Computed values

According to r²SCAN, VPd5 [Cmmm] (-0.8% biaxial strain in the (100) plane) has a cell parameter a of 3.924 angstrom, a b-axis lattice constant of 11.56 angstrom, a lattice constant c of 3.868 angstrom, a calculated density of 11.03 g/cc, a nearest-neighbor distance averaged over all atoms of 2.697 angstrom and a shortest V nearest-neighbour distance of 2.704 angstrom.
At the MACE-MPA-0 (machine-learned potential) level, Rb2CdGeO4 [No. 82] shows a c44 of 20.57 GPa, a Poisson's ratio (Voigt–Reuss–Hill average) of 0.356, a polycrystalline longitudinal elastic wave velocity vl of 3.784 km s⁻¹, a transverse sound velocity vt of the polycrystalline aggregate of 1.790 km s⁻¹ and a Debye characteristic temperature from elastic data of 225.1 K.